Relaxed structures from a DFT study of S on O's site in HfZrO4 (P21)

They can include metastable forms and reference structures, such as a clean host or a free molecule. Learned potentials proposed many of the starting structures, and made any amorphous part.

A periodic cell (Hf16O63SZr16, charge +6), relaxed in r2SCAN with forces of up to 0.23 eV/Å left:
96
Lattice="-0.0046 0 10.5321 10.0993 0 5.2652 -0.0023 10.1551 5.266" pbc="T T T"
O 2.014 0.906 1.626
Zr 1.324 2.908 2.412
S 1.059 0.045 2.508
Zr 4.019 0.006 2.877
O 0.186 1.166 3.147
O 2.964 3.32 3.372
O 0.052 6.198 3.848
O 5.234 1.296 3.915
O 0.204 3.687 4.023
O 2.673 0.769 4.401
Hf 3.865 2.562 5.131
Hf 6.27 0.058 5.436
Hf 1.11 5.079 5.383
O 2.169 3.301 5.921
O 7.251 3.339 5.955
O 2.208 8.373 6.142
O 4.851 1.274 6.457
O 4.804 6.361 6.477
O 4.84 3.818 6.621
O 0.024 9.76 6.675
O 7.229 0.881 7.117
O 2.188 5.664 7.09
O 2.223 0.755 7.182
O 7.17 5.817 7.168
Zr 1.183 2.58 7.671
Zr 6.227 2.613 7.701
Zr 6.201 7.61 7.732
Zr 1.471 7.301 7.946
Zr 3.975 0.082 8.048
Zr 3.921 5.046 8.046
Zr 8.824 4.979 7.982
O 7.92 3.232 8.635
O 2.887 3.29 8.587
O 2.979 8.404 8.693
O 7.802 8.389 8.711
O 0.21 1.2 9.149
O 5.335 1.304 9.14
O 0.192 3.827 9.216
O 0.104 6.379 9.165
O 5.185 6.367 9.181
O 5.241 3.847 9.284
O 5.282 8.94 9.347
O 0.012 8.977 9.436
O 2.652 6.033 9.621
O 7.91 0.716 9.8
O 2.988 0.856 9.752
O 7.807 5.782 9.757
Hf 3.919 2.583 10.316
Hf 8.763 7.455 10.317
Hf 8.826 2.559 10.404
Hf 3.912 7.649 10.37
Hf 1.129 5.078 10.611
Hf 6.155 5.071 10.697
Hf 6.185 0.02 10.752
Hf 1.254 9.997 10.899
O 7.204 3.3 11.232
O 2.248 3.367 11.167
O 2.252 8.278 11.387
O 7.515 8.608 11.502
O 9.958 1.25 11.601
O 4.793 1.284 11.787
O 4.775 6.339 11.758
O 9.967 6.572 11.78
O 4.858 3.829 11.917
O 9.852 3.888 11.862
O 4.923 8.884 11.913
O 7.215 5.892 12.34
O 7.213 0.78 12.435
O 2.077 5.612 12.444
Zr 6.182 2.576 12.992
Zr 6.122 7.561 12.999
Zr 1.155 7.438 13.087
Zr 3.883 5.106 13.338
Zr 8.885 5.175 13.292
Zr 8.447 9.861 13.383
O 7.904 3.334 13.823
O 7.78 8.143 14.036
O 2.62 8.637 14.1
O 5.182 6.37 14.425
O 5.233 3.834 14.581
O 0.042 8.696 14.642
O 5.176 8.901 14.593
O 2.703 6.01 14.972
O 7.911 0.83 15.076
O 7.887 5.768 15.094
Hf 8.823 2.627 15.436
Hf 1.468 9.843 15.431
Hf 3.865 7.622 15.672
Hf 8.885 7.577 15.743
Hf 6.206 5.091 15.945
O 7.263 8.428 16.592
O 9.883 6.259 17.006
O 9.862 3.65 17.077
O 4.861 8.905 17.212
O 9.961 8.8 17.327
Zr 8.853 10.108 18.597

A periodic cell (Hf16O63SZr16, charge +5, atomic moments summing to 0.7 μB), relaxed in r2SCAN with forces of up to 0.44 eV/Å left:
96
Lattice="-0.0046 0 10.5321 10.0993 0 5.2652 -0.0023 10.1551 5.266" pbc="T T T"
O 2.112 0.768 1.765
Zr 1.284 2.773 2.439
Zr 4.054 0.043 2.874
O 0.097 1.16 3.233
O 2.932 3.301 3.357
O 0.078 6.221 3.84
O 5.294 1.316 3.913
O 0.202 3.699 4.02
O 2.837 0.794 4.527
Hf 3.865 2.575 5.125
Hf 6.257 0.076 5.439
Hf 1.119 5.085 5.384
O 2.172 3.304 5.927
O 7.24 3.335 5.945
O 2.185 8.288 6.09
O 4.845 1.297 6.474
O 4.813 6.367 6.468
O 4.84 3.836 6.629
O 7.207 0.895 7.112
O 2.19 5.673 7.085
O 2.195 0.753 7.196
O 7.186 5.825 7.155
Zr 1.173 2.58 7.675
Zr 6.207 2.624 7.707
Zr 6.2 7.615 7.725
Zr 1.452 7.329 7.946
Zr 8.843 4.992 7.984
Zr 3.902 5.061 8.046
S 1.116 10.009 7.952
Zr 3.941 0.082 8.056
O 2.872 3.299 8.608
O 7.906 3.254 8.624
O 3.002 8.419 8.677
O 7.82 8.38 8.679
O 0.2 1.21 9.134
O 5.303 1.312 9.143
O 0.184 3.816 9.232
O 0.106 6.35 9.165
O 5.184 6.372 9.167
O 5.228 3.851 9.291
O -0.002 8.932 9.441
O 5.302 8.939 9.351
O 2.656 6.041 9.631
O 7.883 0.721 9.789
O 2.958 0.845 9.788
O 7.818 5.804 9.756
Hf 3.902 2.581 10.33
Hf 8.777 7.484 10.306
Hf 8.832 2.537 10.366
Hf 3.916 7.661 10.373
Hf 1.137 5.062 10.626
Hf 6.186 0.021 10.732
Hf 6.166 5.078 10.687
Hf 1.269 10.044 10.835
O 2.225 3.325 11.206
O 7.22 3.305 11.218
O 2.25 8.323 11.354
O 7.492 8.604 11.476
O 9.963 1.258 11.586
O 4.794 6.349 11.74
O 4.814 1.298 11.785
O 9.951 6.563 11.776
O 4.857 3.835 11.904
O 9.855 3.882 11.864
O 4.91 8.9 11.917
O 10.053 9.846 11.887
O 7.209 5.877 12.349
O 7.221 0.778 12.424
O 2.118 5.696 12.401
Zr 6.197 2.591 12.977
Zr 6.13 7.574 12.999
Zr 1.154 7.485 13.057
Zr 3.862 5.095 13.324
Zr 8.89 5.165 13.285
Zr 8.467 9.901 13.327
O 7.911 3.323 13.827
O 7.793 8.158 14.007
O 2.619 8.629 14.093
O 5.175 6.37 14.405
O 5.229 3.841 14.568
O 0.051 8.722 14.62
O 5.172 8.904 14.588
O 2.729 5.964 14.974
O 7.918 0.81 15.078
O 7.872 5.769 15.081
Hf 8.822 2.608 15.447
Hf 1.433 9.848 15.527
Hf 3.856 7.615 15.657
Hf 8.861 7.561 15.729
Hf 6.195 5.09 15.94
O 7.245 8.422 16.568
O 9.881 6.251 16.996
O 9.866 3.633 17.099
O 4.854 8.914 17.211
O 9.953 8.811 17.297
Zr 8.867 10.115 18.583

A periodic cell (Hf16O63SZr16, charge +6), relaxed in r2SCAN with forces of up to 0.30 eV/Å left:
96
Lattice="-0.0046 0 10.5321 10.0993 0 5.2652 -0.0023 10.1551 5.266" pbc="T T T"
O 0.049 1.334 0.841
O 2.203 0.801 1.915
Zr 1.318 2.613 2.233
Zr 3.796 0.028 2.892
O 2.895 3.31 3.314
O 5.205 1.258 3.904
O 0.265 3.677 3.925
O 0.036 6.283 3.857
O 2.76 0.909 4.572
O 7.84 0.768 4.726
Hf 3.847 2.585 5.089
Hf 1.195 5.086 5.349
Hf 6.01 0.049 5.447
O 0.135 1.381 5.886
O 2.261 3.432 5.948
O 7.365 3.392 5.984
O 2.513 8.352 6.321
O 4.962 6.314 6.407
O 4.766 1.297 6.515
O 4.944 3.805 6.612
O 2.289 5.798 6.992
O 7.108 0.718 7.192
O 2.24 0.79 7.248
O 0.258 8.986 7.239
Zr 1.18 2.555 7.606
Zr 6.273 2.516 7.702
Zr 6.199 7.58 7.751
Zr 8.939 4.937 7.923
Zr 1.388 7.442 7.882
Zr 3.882 4.988 7.973
Zr 3.894 0.047 8.179
O 8.019 3.105 8.565
O 2.886 3.288 8.593
O 7.823 8.188 8.757
O 2.575 8.658 9.048
O 5.181 6.296 9.094
O 5.309 1.247 9.214
O 0.245 3.931 9.166
O 0.022 6.502 9.205
O 5.271 3.781 9.259
O 5.147 8.842 9.395
O 7.777 5.564 9.564
O 2.682 6.056 9.558
O 2.861 0.903 9.847
O 7.969 0.647 9.925
O 9.844 9.035 10.024
Hf 3.926 2.564 10.331
Hf 8.929 2.696 10.393
Hf 8.655 7.187 10.396
Hf 3.865 7.565 10.383
Hf 6.154 5.013 10.648
Hf 1.193 5.14 10.605
Hf 6.096 0.006 10.875
Hf 1.452 9.985 10.93
O 7.235 3.313 11.247
O 2.289 3.425 11.193
O 7.38 8.531 11.338
O 2.436 8.323 11.601
O 4.926 6.359 11.723
O 10.035 6.407 11.731
O 4.815 1.296 11.812
O 9.871 3.886 11.817
Zr 8.809 10.023 11.758
O 4.898 3.822 11.889
O 4.93 8.889 12.04
O 7.447 6.099 12.068
O 2.273 5.796 12.279
O 7.269 0.826 12.474
O 0.122 8.933 12.459
Zr 6.236 2.551 13.01
Zr 6.191 7.594 13.001
Zr 8.946 5.187 13.245
Zr 1.364 7.426 13.186
Zr 3.875 5.037 13.259
O 7.862 3.481 13.872
O 9.962 1.411 13.966
O 7.893 8.623 14.089
O 5.143 6.334 14.307
O 2.57 8.69 14.325
S 8.768 9.848 14.334
O 5.223 3.805 14.553
O 5.219 8.84 14.679
O 7.655 6.026 14.773
O 2.654 6.087 14.832
O 9.805 9.155 15.2
Hf 8.989 2.647 15.416
Hf 3.924 7.551 15.648
Hf 6.229 4.995 15.882
Hf 8.668 7.284 15.945
Hf 1.527 9.864 16.01
O 7.36 8.582 16.705
O 9.955 3.809 17.01
O 10.036 6.337 17.046
O 4.918 8.905 17.308
O 7.492 6.046 17.365
Zr 8.79 9.958 18.712

A periodic cell (Hf16O63SZr16, charge +5, atomic moments summing to 0.8 μB), relaxed in r2SCAN with forces of up to 0.33 eV/Å left:
96
Lattice="-0.0046 0 10.5321 10.0993 0 5.2652 -0.0023 10.1551 5.266" pbc="T T T"
O 2.153 0.775 1.955
Zr 1.236 2.666 2.11
O 3.003 3.133 3.314
O 5.215 1.286 3.848
O 0.132 6.234 3.899
O 0.244 3.594 4.067
O 2.8 5.784 4.539
O 7.864 0.773 4.573
S 1.626 1.993 4.56
O 2.77 0.884 4.664
Hf 4.233 2.619 5.078
Hf 1.076 5.136 5.424
O 2.151 2.994 5.69
O 7.192 3.31 5.959
O 2.254 8.385 6.02
O 4.848 1.286 6.458
O 9.903 1.289 6.547
O 4.838 6.386 6.496
O 4.835 3.863 6.6
O 2.132 5.745 7.121
O 7.148 0.788 7.175
O 7.194 5.827 7.182
O 2.13 0.65 7.251
Zr 6.231 2.594 7.741
Zr 1.227 7.617 7.745
Zr 6.217 7.65 7.751
Zr 1.112 2.475 7.858
Zr 3.908 10.15 7.942
Zr 8.834 5.067 8.034
Zr 3.848 5.115 8.06
O 2.892 3.223 8.466
O 7.932 3.273 8.646
O 7.878 8.365 8.694
O 2.832 8.468 8.681
O 5.262 1.284 9.122
O 0.158 6.434 9.126
O 0.152 1.247 9.196
O 5.207 6.388 9.157
O 0.179 3.837 9.314
O 5.226 3.845 9.286
O 5.219 8.927 9.31
O 0.105 9.116 9.364
O 8.037 0.762 9.739
O 2.842 0.746 9.845
O 7.851 5.844 9.819
O 2.8 5.89 9.756
Hf 3.926 2.528 10.295
Hf 3.875 7.63 10.337
Hf 8.78 2.54 10.45
Hf 8.887 7.603 10.385
Hf 1.112 5.174 10.627
Hf 6.276 0.01 10.666
Hf 6.168 5.125 10.691
Hf 6.206 10.15 10.708
Hf 1.085 9.858 11
O 2.208 3.334 11.074
O 7.212 3.347 11.236
O 2.165 8.203 11.316
O 7.362 8.522 11.391
O 4.884 1.284 11.688
O 9.869 6.345 11.742
O 9.864 1.22 11.76
O 4.795 6.365 11.751
O 4.824 3.813 11.895
O 9.99 3.788 11.922
O 4.845 8.893 11.902
O 9.977 8.845 11.953
O 7.238 0.768 12.388
O 7.172 5.817 12.435
O 2.086 5.629 12.472
Zr 6.232 2.574 12.959
Zr 6.148 7.601 13.009
Zr 1.195 7.488 13.124
Zr 8.692 9.924 13.156
Zr 3.866 5.115 13.302
Zr 8.891 5.101 13.312
Zr 3.868 10.152 13.363
O 7.966 3.234 13.835
O 7.872 8.248 13.928
O 2.897 8.294 13.889
O 5.201 6.362 14.42
O 5.353 3.876 14.51
O 5.244 8.9 14.596
O 0.186 8.825 14.657
O 7.918 5.811 15.099
Hf 8.861 2.57 15.623
Hf 3.875 7.615 15.631
Hf 8.89 7.61 15.661
Hf 6.234 5.161 15.964
Hf 1.17 10.119 15.986
O 7.26 8.392 16.533
O 9.878 6.355 17.013
O 9.846 3.85 17.109
O 4.89 8.924 17.178
O 9.888 8.796 17.34
Zr 8.841 10.151 18.666

A periodic cell (Hf16O63SZr16, charge +2), relaxed in r2SCAN with forces of up to 0.21 eV/Å left:
96
Lattice="-0.0046 0 10.5321 10.0993 0 5.2652 -0.0023 10.1551 5.266" pbc="T T T"
Zr 1.089 2.798 2.502
S 2.077 0.512 2.663
O 2.871 3.281 3.391
O 0.119 1.378 3.933
O 0.186 6.385 3.879
O 5.271 1.302 3.952
O 0.159 3.901 4.062
O 2.692 0.592 4.262
O 2.844 5.841 4.548
O 7.948 0.7 4.599
Hf 3.922 2.633 5.123
Hf 6.262 0.022 5.51
Hf 1.179 5.126 5.453
O 7.21 3.236 5.933
O 2.204 8.413 5.942
O 2.193 3.285 5.956
O 4.863 6.318 6.441
O 4.804 1.271 6.46
O 10.055 1.315 6.461
O 4.847 3.812 6.642
O 2.17 0.739 7.091
O 7.235 0.749 7.206
O 7.202 5.732 7.152
O 2.166 5.821 7.176
Zr 1.167 2.572 7.723
Zr 6.227 2.576 7.745
Zr 6.314 7.514 7.713
Zr 1.242 7.687 7.728
Zr 4.348 10.018 8.042
Zr 3.858 0.008 8.064
Zr 8.944 0.036 8.067
Zr 3.859 5.103 8.066
Zr 8.907 5.146 8.081
O 2.87 3.252 8.616
O 7.931 3.282 8.611
O 3.067 8.2 8.555
O 7.974 8.267 8.584
O 0.162 1.261 9.084
O 5.204 1.268 9.117
O 5.246 6.324 9.129
O 0.206 6.368 9.108
O 0.19 3.813 9.314
O 5.231 3.805 9.323
O 0.187 8.908 9.327
O 5.381 8.847 9.37
O 7.898 0.764 9.844
O 2.858 5.8 9.85
O 7.878 5.828 9.828
O 2.794 0.751 9.902
Hf 3.846 2.551 10.365
Hf 8.9 2.59 10.369
Hf 3.873 7.6 10.363
Hf 8.902 7.611 10.382
Hf 1.149 5.104 10.661
Hf 6.197 5.078 10.698
Hf 1.027 10.14 10.795
O 7.212 3.269 11.245
O 2.191 8.37 11.21
O 2.171 3.284 11.27
O 7.249 8.366 11.253
O 4.846 1.248 11.719
O 4.843 6.347 11.734
O 9.915 6.381 11.744
O 9.81 1.287 11.775
O 4.836 3.802 11.928
O 9.914 3.831 11.914
O 4.865 8.902 11.944
O 9.894 8.916 11.885
O 7.205 5.785 12.441
O 7.08 0.64 12.514
O 2.108 5.751 12.46
Zr 6.23 2.581 12.989
Zr 1.182 7.605 12.978
Zr 6.237 7.623 12.998
Zr 8.843 0.006 13.316
Zr 3.851 5.096 13.314
Zr 8.927 5.108 13.31
O 7.94 3.237 13.869
O 2.861 8.35 13.872
O 7.935 8.375 13.866
O 5.224 6.352 14.38
O 0.153 8.883 14.538
O 5.232 3.832 14.571
O 5.224 8.889 14.582
O 7.901 5.828 15.068
Hf 8.917 2.546 15.616
Hf 3.873 7.598 15.611
Hf 8.923 7.61 15.591
Hf 1.059 10.094 15.808
Hf 6.227 5.073 15.928
Hf 6.247 10.141 15.904
O 7.295 8.355 16.485
O 9.897 6.383 16.987
O 9.816 3.879 17.148
O 4.974 8.794 17.139
O 9.908 8.903 17.194

A periodic cell (Hf16O63SZr16, charge +3, atomic moments summing to 0.8 μB), relaxed in r2SCAN with forces of up to 0.38 eV/Å left:
96
Lattice="-0.0046 0 10.5321 10.0993 0 5.2652 -0.0023 10.1551 5.266" pbc="T T T"
Zr 1.063 2.738 2.5
O 2.848 3.278 3.364
O 0.243 1.299 3.834
O 0.172 6.335 3.846
O 5.438 1.3 3.982
O 0.167 3.856 4.056
O 2.911 0.732 4.433
O 2.809 5.904 4.533
O 8.05 0.629 4.617
Hf 3.889 2.553 5.096
Hf 1.217 0.021 5.425
Hf 1.169 5.115 5.431
Hf 6.342 0.001 5.506
O 7.215 3.23 5.942
O 2.124 8.463 5.938
O 2.224 3.318 5.973
O 4.848 6.333 6.423
O 4.862 1.255 6.458
O 9.867 1.336 6.494
O 4.863 3.796 6.658
O 7.188 5.747 7.143
O 2.203 0.745 7.211
O 7.182 0.694 7.25
O 2.171 5.848 7.164
Zr 6.216 2.549 7.743
Zr 1.18 2.577 7.703
Zr 6.269 7.539 7.689
Zr 1.199 7.646 7.758
Zr 3.856 5.076 8.027
Zr 8.892 5.114 8.039
Zr 8.916 0.041 8.11
Zr 4.291 10.071 8.269
O 7.958 3.229 8.578
O 2.952 8.333 8.594
O 7.928 8.271 8.558
O 2.88 3.221 8.667
O 0.176 1.253 9.058
O 5.215 6.322 9.095
O 0.189 6.37 9.118
O 5.045 1.264 9.165
O 0.202 3.816 9.312
O 5.277 3.821 9.311
O 0.232 8.923 9.309
O 5.373 8.809 9.406
O 7.884 0.777 9.841
O 2.849 5.809 9.812
O 7.873 5.796 9.798
Hf 8.847 7.534 10.335
Hf 8.913 2.569 10.364
Hf 3.926 2.688 10.408
Hf 3.871 7.563 10.357
O 2.66 0.837 10.498
Hf 6.219 0.004 10.686
Hf 1.156 5.107 10.671
Hf 6.209 5.1 10.695
O 7.241 3.289 11.227
O 2.262 8.41 11.248
O 2.199 3.357 11.298
O 7.253 8.312 11.254
O 9.921 1.281 11.691
O 4.854 6.353 11.732
O 9.912 6.373 11.728
O 4.899 1.324 11.784
O 9.913 3.83 11.909
O 4.859 3.851 11.914
O 4.915 8.868 11.941
O 9.833 8.903 11.91
S 2.444 0.668 12.119
O 2.15 5.832 12.425
O 7.213 5.77 12.439
O 7.159 0.701 12.477
Zr 6.25 2.606 12.987
Zr 1.18 7.616 12.97
Zr 6.277 7.591 13.024
Zr 3.933 10.093 13.203
Zr 3.832 5.105 13.324
Zr 8.932 5.1 13.318
O 7.954 3.243 13.869
O 2.823 8.447 13.937
O 7.959 8.357 13.883
O 5.198 6.356 14.384
O 0.081 8.798 14.499
O 5.209 3.818 14.564
O 5.241 8.889 14.589
O 7.883 5.837 15.069
Hf 8.899 2.572 15.603
Hf 3.887 7.629 15.612
Hf 8.932 7.635 15.61
Hf 0.727 10.066 15.825
Hf 6.214 5.059 15.927
O 7.272 8.393 16.487
O 9.895 6.38 16.983
O 9.857 3.876 17.148
O 4.892 8.873 17.193
O 9.956 8.907 17.15
Zr 8.864 10.133 18.49

A periodic cell (Hf16O63SZr16, charge +3, atomic moments summing to 0.8 μB), relaxed in r2SCAN with forces of up to 0.31 eV/Å left:
96
Lattice="-0.0046 0 10.5321 10.0993 0 5.2652 -0.0023 10.1551 5.266" pbc="T T T"
O 0.037 1.297 1.214
Zr 1.102 2.781 2.482
S 2.036 0.266 2.799
O 2.89 3.215 3.362
O 0.183 1.341 3.905
O 0.178 6.369 3.878
O 5.291 1.329 3.971
O 0.183 3.878 4.041
O 2.695 0.558 4.303
O 2.835 5.845 4.534
O 7.966 0.693 4.618
Hf 3.934 2.646 5.135
Hf 1.179 5.118 5.441
Hf 6.269 0.028 5.518
O 7.221 3.242 5.931
O 2.201 3.294 5.952
O 2.217 8.473 5.979
O 4.861 6.33 6.437
O 4.806 1.278 6.467
O 4.854 3.822 6.638
O 2.165 0.747 7.101
O 7.206 5.74 7.146
O 7.246 0.757 7.209
O 2.172 5.854 7.153
Zr 1.169 2.573 7.723
Zr 6.234 2.587 7.74
Zr 6.315 7.521 7.706
Zr 1.174 7.647 7.717
Zr 4.409 10.072 8.028
Zr 3.859 0.018 8.068
Zr 8.925 0.005 8.073
Zr 3.857 5.115 8.051
Zr 8.908 5.133 8.073
O 3.023 8.313 8.531
O 2.865 3.287 8.616
O 7.945 3.272 8.609
O 7.962 8.273 8.589
O 0.16 1.259 9.078
O 5.218 1.278 9.118
O 0.184 6.348 9.098
O 5.222 6.354 9.12
O 0.188 3.806 9.315
O 5.238 3.825 9.308
O 0.153 8.876 9.363
O 5.375 8.873 9.357
O 7.924 0.763 9.85
O 7.872 5.827 9.816
O 2.832 5.872 9.813
O 2.801 0.778 9.882
Hf 3.855 2.567 10.346
Hf 8.908 2.588 10.361
Hf 3.88 7.622 10.378
Hf 8.888 7.609 10.373
Hf 1.156 5.102 10.651
Hf 6.194 5.09 10.689
Hf 1.01 10.114 10.841
O 7.23 3.275 11.239
O 2.197 8.373 11.225
O 2.183 3.288 11.266
O 7.242 8.366 11.255
O 4.834 1.272 11.718
O 4.83 6.358 11.725
O 9.906 6.374 11.738
O 9.798 1.281 11.774
O 4.847 3.817 11.913
O 9.919 3.827 11.905
O 4.862 8.908 11.941
O 9.89 8.907 11.889
O 2.116 5.743 12.45
O 7.192 5.78 12.438
O 7.044 0.63 12.533
Zr 6.237 2.603 12.984
Zr 1.184 7.587 12.994
Zr 6.228 7.621 12.999
Zr 8.828 0.003 13.324
Zr 3.852 5.092 13.307
Zr 8.91 5.091 13.306
O 7.95 3.22 13.873
O 2.842 8.37 13.893
O 7.92 8.371 13.869
O 5.209 6.36 14.377
O 0.144 8.872 14.542
O 5.232 3.843 14.563
O 5.217 8.896 14.584
O 7.888 5.821 15.059
Hf 8.926 2.537 15.618
Hf 3.867 7.608 15.613
Hf 8.906 7.586 15.605
Hf 1.078 10.096 15.779
Hf 6.223 5.078 15.925
Hf 6.253 10.146 15.896
O 7.292 8.367 16.484
O 9.902 6.365 16.981
O 4.976 8.812 17.138
O 9.836 3.862 17.154
O 9.903 8.885 17.224

A periodic cell (Hf32O127SZr32, charge +6), relaxed in r2SCAN:
192
Lattice="10.1016 -10.1551 -0.0009 -10.1016 -10.1551 0.0009 -10.097 0 -10.5312" pbc="T T T"
Hf -13.991 -15.242 -10.386
Hf -8.945 -15.221 -10.428
Hf -13.956 -10.177 -10.355
Hf -3.91 -10.115 -10.376
Hf -8.973 -5.093 -10.416
Hf -8.93 -10.184 -10.343
Hf -14.02 -5.124 -10.349
O -7.844 -16.977 -9.872
O -7.945 -6.9 -9.863
O -12.961 -11.98 -9.823
O -7.899 -11.997 -9.791
O -12.956 -6.904 -9.832
O -2.88 -6.854 -9.846
O -7.886 -1.817 -9.651
O -2.576 -11.732 -9.559
O -10.313 -14.017 -9.332
O -5.296 -13.977 -9.307
O -15.379 -8.903 -9.287
O -10.292 -8.873 -9.333
O -5.264 -8.892 -9.326
O -5.265 -3.827 -9.304
O -10.204 -3.566 -9.27
O -10.346 -16.65 -9.204
O -5.182 -11.427 -9.152
O 0.028 -10.534 -9.15
O -10.312 -6.259 -9.153
O -5.21 -16.504 -9.118
O -15.308 -11.452 -9.109
O -10.277 -11.45 -9.094
O -5.259 -6.357 -9.148
O -8.071 -19.414 -8.905
O -2.88 -14.484 -8.667
O -2.883 -9.302 -8.683
O -7.889 -4.537 -8.672
O -13.019 -14.553 -8.612
O -13.01 -9.478 -8.588
O -7.948 -9.452 -8.596
O -8.04 -14.73 -8.549
Zr -8.766 -17.393 -8.108
Zr -4.001 -12.766 -8.061
Zr -13.917 -12.718 -8.058
Zr -13.932 -7.616 -8.057
Zr -8.935 -7.593 -8.075
Zr -3.906 -7.585 -8.07
Zr -8.934 -12.737 -8.032
S 1.075 -10.127 -8.048
Zr -8.615 -2.912 -7.813
Zr -11.334 -15.255 -7.739
Zr -6.209 -15.212 -7.702
Zr -1.663 -10.501 -7.719
Zr -16.116 -10.18 -7.664
Zr -11.263 -10.159 -7.718
Zr -6.263 -10.164 -7.724
Zr -11.326 -5.07 -7.697
Zr -6.155 -5.141 -7.711
O 0.206 -9.006 -7.385
O -7.112 -17.031 -7.159
O -7.192 -12.051 -7.191
O -12.235 -12.007 -7.183
O -12.246 -6.913 -7.179
O -7.206 -6.927 -7.172
O -2.183 -6.909 -7.172
O -7.094 -1.782 -7.123
O -2.304 -12.222 -7.042
O -9.939 -14.027 -6.664
O -4.869 -8.899 -6.669
O -4.86 -13.982 -6.63
O -14.941 -8.883 -6.598
O -9.905 -8.895 -6.646
O -9.978 -3.824 -6.591
O -4.877 -3.813 -6.629
O -9.894 -16.603 -6.485
O -4.835 -16.508 -6.457
O -14.878 -11.402 -6.467
O -4.858 -11.438 -6.455
O -9.896 -6.352 -6.48
O -4.865 -6.351 -6.458
O -9.882 -11.459 -6.44
O 0.002 -11.372 -6.402
O 2.709 -9.399 -6.159
O -2.214 -9.452 -6.051
O -7.417 -4.168 -6.148
O -7.257 -14.5 -5.96
O -2.216 -4.351 -5.992
O -2.193 -14.583 -5.908
O -7.243 -9.463 -5.938
O -12.276 -9.429 -5.947
Hf -6.191 -17.765 -5.398
Hf -11.282 -12.718 -5.441
Hf -6.242 -12.711 -5.409
Hf -6.243 -7.652 -5.437
Hf -11.258 -7.629 -5.418
Hf -1.267 -7.616 -5.424
Hf -6.153 -2.536 -5.408
Hf -1.204 -12.756 -5.315
Hf -8.926 -15.263 -5.101
Hf -3.882 -15.264 -5.066
Hf -8.938 -10.172 -5.066
Hf -3.912 -10.175 -5.066
Hf -8.95 -5.116 -5.065
Hf -3.886 -5.071 -5.087
Hf 1.261 -10.305 -4.981
Hf -13.912 -10.158 -5.042
O -7.896 -6.877 -4.551
O 2.218 -6.878 -4.582
O -2.835 -6.845 -4.555
O -2.862 -17.075 -4.539
O -7.885 -11.97 -4.487
O 2.227 -12.022 -4.533
O -2.837 -11.918 -4.492
O -2.841 -1.812 -4.539
O -0.119 -8.927 -4.288
O -5.275 -3.84 -4.062
O -0.207 -3.846 -4.079
O -5.266 -13.979 -4.039
O -0.192 -14.001 -4.013
O -10.305 -8.908 -4.008
O -5.237 -8.895 -4.048
O 4.844 -8.906 -4.049
O -5.255 -16.523 -3.87
O -0.188 -16.527 -3.873
O 4.864 -11.441 -3.867
O -5.226 -6.364 -3.874
O -0.198 -6.398 -3.9
O -10.3 -11.46 -3.834
O -0.133 -11.478 -3.783
O -5.237 -11.439 -3.839
O -7.962 -14.533 -3.358
O 2.175 -14.549 -3.375
O 2.205 -9.468 -3.374
O -2.833 -9.393 -3.41
O -2.902 -19.617 -3.296
O -2.903 -14.517 -3.333
O -7.936 -9.447 -3.309
O -2.905 -4.374 -3.349
Zr -3.911 -17.775 -2.807
Zr -8.978 -12.769 -2.835
Zr -3.876 -12.714 -2.768
Zr -8.906 -7.626 -2.784
Zr -3.86 -7.605 -2.799
Zr 1.183 -7.647 -2.835
Zr -3.903 -2.559 -2.795
Zr 1.209 -12.742 -2.723
Zr -6.256 -15.252 -2.467
Zr -1.188 -15.219 -2.483
Zr -1.209 -10.2 -2.461
Zr -6.158 -10.098 -2.497
Zr -1.205 -5.152 -2.523
Zr -6.236 -5.092 -2.477
Zr -11.312 -10.182 -2.439
Zr 3.892 -10.161 -2.433
O -2.186 -17.046 -1.928
O -2.184 -11.984 -1.883
O 2.903 -11.975 -1.91
O -7.198 -6.897 -1.913
O -2.159 -6.94 -1.926
O 2.868 -6.921 -1.936
O -2.28 -1.811 -1.843
O -7.477 -11.718 -1.687
O 0.162 -8.926 -1.475
O -4.921 -13.965 -1.377
O 0.159 -13.987 -1.392
O -4.778 -8.883 -1.391
O 5.239 -8.894 -1.379
O 0.104 -3.887 -1.422
O -4.889 -3.821 -1.379
O -9.876 -8.96 -1.275
O -4.888 -16.506 -1.213
O 0.186 -16.522 -1.243
O 0.195 -11.462 -1.154
O -4.93 -11.439 -1.194
O 5.254 -11.431 -1.175
O 0.196 -6.392 -1.231
O -4.837 -6.345 -1.221
O 0.045 -1.417 -1.207
O -7.109 -9.314 -0.761
O -2.222 -14.503 -0.712
O 2.804 -14.452 -0.724
O -2.184 -9.458 -0.687
O 2.837 -9.439 -0.705
O 7.912 -9.373 -0.682
O -2.256 -4.386 -0.724
O 2.774 -4.251 -0.748
Hf -8.6 -10.503 -0.364
Hf -1.286 -17.726 -0.296
Hf 3.853 -12.689 -0.182
Hf -6.152 -7.584 -0.185
Hf -1.175 -7.644 -0.186
Hf 3.829 -7.635 -0.168
Hf -1.309 -2.705 -0.219
Hf -6.2 -12.741 -0.118
Hf -1.179 -12.711 -0.143
